formula & case & functional & remark & result \\
\hline
Cl-covered diamond(100) at 4.0 Cl atoms/nm², starting from the clean (2×1) symmetric-dimer surface & surface unit cell of 1.01 nm² & r²SCAN+rVV10 & from a provisional projection; r2SCAN+rVV10's magnetism here may be an artefact & mean ICOHP of the intact back bonds to C before the modification (surface C bonded to 1 Cl of the added atoms) -12.84 eV; mean ICOHP of the intact back bonds to C after the modification (surface C bonded to 1 Cl of the added atoms) -10.03 eV \\
initially unpassivated 4H-SiC(11$\bar{2}$0) with 22.4 nm⁻² adsorbed H & surface unit cell of 1.07 nm² & r²SCAN+rVV10 & a rebuilt layer, which a real surface needn't reach; from a provisional projection & mean ICOHP of the intact back bonds to C before the modification (lifted surface Si bonded to 3 H of the added atoms) -8.99 eV; mean ICOHP of the intact back bonds to C after the modification (lifted surface Si bonded to 3 H of the added atoms) -6.48 eV \\